orthorhombic GeS2 in Ibam, P replacing S (P_S)
functional: r²SCAN+rVV10, against HSE06's band edges
depth of the donor charge transition level from the CBM: 1.85 eV
acceptor ionization energy: 2.06 eV
distance of the deepest charge transition level from the closer band edge: 1.18 eV
acceptor-related emission peak energy: 1.73 eV
classical capture barrier: 2.32 eV

triclinic Er8WMo7O24 in P-1
functional: r²SCAN+U
remark: 4f moments left out
highest magnetic moment on any atom: 1.68 Bohr magnetons
saturation magnetization: 0.00 T
ferromagnetic stabilization energy relative to the lowest competing magnetic order: -54 meV per magnetic atom